Simulation summary

At the PBEsol level, V₂Nb₄CN (space group P3̄m1, trigonal) shows a net magnetic moment μ of 0.2 μB/atom.